Simulation summary

| Compound | Space group | Case | Functional | Isotropic ¹⁷O hyperfine constant A_iso [MHz] | Electron–nuclear dipolar coupling constant T for ¹⁷O (A∥ = A_iso + 2T) [MHz] | Nuclear quadrupole coupling constant of ¹⁷O [MHz] | η_EFG | net unpaired spin inside the atomic Voronoi polyhedron [electrons] | p-projected spin magnetization within the atom's PAW sphere [electrons] |
|---|---|---|---|---|---|---|---|---|---|
| HfZrO4 | Pc | Ti on Hf's site, polar orthorhombic phase, Hf and Zr in alternate (001) planes, charge -1, spin 1/2, about C1 symmetry, nucleus: O with 2 Zr at 2.11 to 2.22 Å, 1 Ti at 2.14 Å and 1 Hf at 2.23 Å, 2.14 Å from the atom with the most spin | HSE06 | 2.45 | -1.17 | -1.53 | 0.17 | 0.006 | -0.003 |